r2SCAN predicts that Ni3Cu in P4/mmm has an interband imaginary permittivity ε″ at 3 eV of 11 and an interband imaginary permittivity ε″ at 5 eV of 3.9. r2SCAN predicts that TmPd2Si in Pnma has an interband imaginary permittivity ε″ at 0.5 eV of 46, an interband imaginary permittivity ε″ at 0.75 eV of 35, an interband imaginary permittivity ε″ at 1 eV of 27, an interband imaginary permittivity ε″ at 1.25 eV of 27, an interband imaginary permittivity ε″ at 1.5 eV of 27 and an interband imaginary permittivity ε″ at 2 eV of 23. r2SCAN predicts that Pd2AgSb2 in C2/m has an interband imaginary permittivity ε″ at 0.5 eV of 72, an interband imaginary permittivity ε″ at 0.75 eV of 53, an interband imaginary permittivity ε″ at 1 eV of 44, an interband imaginary permittivity ε″ at 1.25 eV of 39, an interband imaginary permittivity ε″ at 1.5 eV of 28 and an interband imaginary permittivity ε″ at 2 eV of 15. r2SCAN gives Sr (strontium) in P63/mmc an interband imaginary permittivity ε″ at 0.5 eV of 37, an interband imaginary permittivity ε″ at 0.75 eV of 41, an interband imaginary permittivity ε″ at 1 eV of 24, an interband imaginary permittivity ε″ at 1.25 eV of 17, an interband imaginary permittivity ε″ at 1.5 eV of 14 and an interband imaginary permittivity ε″ at 2 eV of 7.0. r²SCAN+rVV10 predicts that TlCuScSe3 in P21/m has an interband imaginary permittivity ε″ at 0.5 eV of 26, an interband imaginary permittivity ε″ at 0.75 eV of 9.3, an interband imaginary permittivity ε″ at 1 eV of 4.9, an interband imaginary permittivity ε″ at 1.25 eV of 2.9, an interband imaginary permittivity ε″ at 1.5 eV of 1.8 and an interband imaginary permittivity ε″ at 2 eV of 2.0. r2SCAN predicts that Ca2Ni2Ga in Immm has an interband imaginary permittivity ε″ at 0.5 eV of 89, an interband imaginary permittivity ε″ at 0.75 eV of 36, an interband imaginary permittivity ε″ at 1 eV of 22, an interband imaginary permittivity ε″ at 1.25 eV of 16, an interband imaginary permittivity ε″ at 1.5 eV of 12 and an interband imaginary permittivity ε″ at 2 eV of 14. r2SCAN gives UAuGa in P63/mmc an interband imaginary permittivity ε″ at 0.5 eV of 56, an interband imaginary permittivity ε″ at 0.75 eV of 56, an interband imaginary permittivity ε″ at 1 eV of 47, an interband imaginary permittivity ε″ at 1.25 eV of 42, an interband imaginary permittivity ε″ at 1.5 eV of 36 and an interband imaginary permittivity ε″ at 2 eV of 30. r2SCAN gives LuCd3 in Cmcm an interband imaginary permittivity ε″ at 0.5 eV of 64, an interband imaginary permittivity ε″ at 0.75 eV of 46, an interband imaginary permittivity ε″ at 1 eV of 35, an interband imaginary permittivity ε″ at 1.25 eV of 29, an interband imaginary permittivity ε″ at 1.5 eV of 24 and an interband imaginary permittivity ε″ at 2 eV of 16. r2SCAN gives La2Au3Zn in Fmmm an interband imaginary permittivity ε″ at 0.5 eV of 64, an interband imaginary permittivity ε″ at 0.75 eV of 62, an interband imaginary permittivity ε″ at 1 eV of 40, an interband imaginary permittivity ε″ at 1.25 eV of 29, an interband imaginary permittivity ε″ at 1.5 eV of 22 and an interband imaginary permittivity ε″ at 2 eV of 8.0. r2SCAN gives Sr2RuRh3Si4 in P-4m2 an interband imaginary permittivity ε″ at 0.5 eV of 30, an interband imaginary permittivity ε″ at 0.75 eV of 25, an interband imaginary permittivity ε″ at 1 eV of 20, an interband imaginary permittivity ε″ at 1.25 eV of 16, an interband imaginary permittivity ε″ at 1.5 eV of 17 and an interband imaginary permittivity ε″ at 2 eV of 14. r2SCAN predicts that CaCu3P2 in C2/m has an interband imaginary permittivity ε″ at 0.5 eV of 22, an interband imaginary permittivity ε″ at 0.75 eV of 11, an interband imaginary permittivity ε″ at 1 eV of 13, an interband imaginary permittivity ε″ at 1.25 eV of 13, an interband imaginary permittivity ε″ at 1.5 eV of 14 and an interband imaginary permittivity ε″ at 2 eV of 13. r2SCAN gives InSn3 in I4/mmm an interband imaginary permittivity ε″ at 0.5 eV of 67, an interband imaginary permittivity ε″ at 0.75 eV of 63, an interband imaginary permittivity ε″ at 1 eV of 37, an interband imaginary permittivity ε″ at 1.25 eV of 32, an interband imaginary permittivity ε″ at 1.5 eV of 29 and an interband imaginary permittivity ε″ at 2 eV of 33. r2SCAN gives LaIn3 in Pm-3m an interband imaginary permittivity ε″ at 0.5 eV of 42, an interband imaginary permittivity ε″ at 0.75 eV of 22, an interband imaginary permittivity ε″ at 1 eV of 44, an interband imaginary permittivity ε″ at 1.25 eV of 42, an interband imaginary permittivity ε″ at 1.5 eV of 39 and an interband imaginary permittivity ε″ at 2 eV of 22. r2SCAN gives PuGa6 in P4/nbm an interband imaginary permittivity ε″ at 0.5 eV of 85, an interband imaginary permittivity ε″ at 0.75 eV of 51, an interband imaginary permittivity ε″ at 1 eV of 41, an interband imaginary permittivity ε″ at 1.25 eV of 34, an interband imaginary permittivity ε″ at 1.5 eV of 35 and an interband imaginary permittivity ε″ at 2 eV of 30. r2SCAN gives Zr2Ir3Ga in P63/mmc an interband imaginary permittivity ε″ at 3 eV of 19 and an interband imaginary permittivity ε″ at 5 eV of 9.2. r2SCAN gives Na2HgPb in Cmcm an interband imaginary permittivity ε″ at 3 eV of 6.3 and an interband imaginary permittivity ε″ at 5 eV of 3.0. r2SCAN gives BaRh2SnGe in I4mm an interband imaginary permittivity ε″ at 0.5 eV of 23, an interband imaginary permittivity ε″ at 0.75 eV of 25, an interband imaginary permittivity ε″ at 1 eV of 21, an interband imaginary permittivity ε″ at 1.25 eV of 20, an interband imaginary permittivity ε″ at 1.5 eV of 27 and an interband imaginary permittivity ε″ at 2 eV of 14. r2SCAN gives CaCu2ZnAl in Imm2 an interband imaginary permittivity ε″ at 0.5 eV of 55, an interband imaginary permittivity ε″ at 0.75 eV of 47, an interband imaginary permittivity ε″ at 1 eV of 26, an interband imaginary permittivity ε″ at 1.25 eV of 30, an interband imaginary permittivity ε″ at 1.5 eV of 19 and an interband imaginary permittivity ε″ at 2 eV of 11. r2SCAN predicts that La3Ru2Ga7 in Cmmm has an interband imaginary permittivity ε″ at 0.5 eV of 36, an interband imaginary permittivity ε″ at 0.75 eV of 34, an interband imaginary permittivity ε″ at 1 eV of 24, an interband imaginary permittivity ε″ at 1.25 eV of 20, an interband imaginary permittivity ε″ at 1.5 eV of 20 and an interband imaginary permittivity ε″ at 2 eV of 20. r2SCAN predicts that Sc4IrZn3 in P4/mmm has an interband imaginary permittivity ε″ at 0.5 eV of 19, an interband imaginary permittivity ε″ at 0.75 eV of 12, an interband imaginary permittivity ε″ at 1 eV of 13, an interband imaginary permittivity ε″ at 1.25 eV of 14, an interband imaginary permittivity ε″ at 1.5 eV of 19 and an interband imaginary permittivity ε″ at 2 eV of 15. r2SCAN gives LaFeCoP2 in I-4m2 an interband imaginary permittivity ε″ at 3 eV of 8.4 and an interband imaginary permittivity ε″ at 5 eV of 11. r2SCAN predicts that Y2TaRu5Si2 in P4/mbm has an interband imaginary permittivity ε″ at 3 eV of 21 and an interband imaginary permittivity ε″ at 5 eV of 14. r²SCAN+U gives VO2Te in C2/m an interband imaginary permittivity ε″ at 0.5 eV of 48, an interband imaginary permittivity ε″ at 0.75 eV of 24, an interband imaginary permittivity ε″ at 1 eV of 14, an interband imaginary permittivity ε″ at 1.25 eV of 12, an interband imaginary permittivity ε″ at 1.5 eV of 9.4 and an interband imaginary permittivity ε″ at 2 eV of 6.1. r²SCAN+rVV10 gives SnSb in Cmcm an interband imaginary permittivity ε″ at 3 eV of 16 and an interband imaginary permittivity ε″ at 5 eV of 6.6. r2SCAN predicts that Sc4Zn2Al5 in P2/m has an interband imaginary permittivity ε″ at 0.5 eV of 95, an interband imaginary permittivity ε″ at 0.75 eV of 57, an interband imaginary permittivity ε″ at 1 eV of 30, an interband imaginary permittivity ε″ at 1.25 eV of 20, an interband imaginary permittivity ε″ at 1.5 eV of 17 and an interband imaginary permittivity ε″ at 2 eV of 16. r2SCAN gives SrNi4Ga6 in P-6m2 an interband imaginary permittivity ε″ at 3 eV of 11 and an interband imaginary permittivity ε″ at 5 eV of 8.1. r2SCAN gives SrMgCuGa2 in Imm2 an interband imaginary permittivity ε″ at 0.5 eV of 44, an interband imaginary permittivity ε″ at 0.75 eV of 26, an interband imaginary permittivity ε″ at 1 eV of 18, an interband imaginary permittivity ε″ at 1.25 eV of 18, an interband imaginary permittivity ε″ at 1.5 eV of 21 and an interband imaginary permittivity ε″ at 2 eV of 17. r2SCAN gives PtCuAu in Cmcm an interband imaginary permittivity ε″ at 0.5 eV of 58, an interband imaginary permittivity ε″ at 0.75 eV of 27, an interband imaginary permittivity ε″ at 1 eV of 28, an interband imaginary permittivity ε″ at 1.25 eV of 26, an interband imaginary permittivity ε″ at 1.5 eV of 22 and an interband imaginary permittivity ε″ at 2 eV of 19. r2SCAN gives CaY2Ag3 in P4/mmm an interband imaginary permittivity ε″ at 3 eV of 5.8 and an interband imaginary permittivity ε″ at 5 eV of 4.2. r2SCAN gives Pd6BiSe in R-3m an interband imaginary permittivity ε″ at 3 eV of 15 and an interband imaginary permittivity ε″ at 5 eV of 6.0. r2SCAN gives Co7Pd in Fm-3m an interband imaginary permittivity ε″ at 3 eV of 16 and an interband imaginary permittivity ε″ at 5 eV of 5.3. r2SCAN predicts that BaCuAl2 in R3m has an interband imaginary permittivity ε″ at 0.5 eV of 17, an interband imaginary permittivity ε″ at 0.75 eV of 25, an interband imaginary permittivity ε″ at 1 eV of 29, an interband imaginary permittivity ε″ at 1.25 eV of 24, an interband imaginary permittivity ε″ at 1.5 eV of 15 and an interband imaginary permittivity ε″ at 2 eV of 14.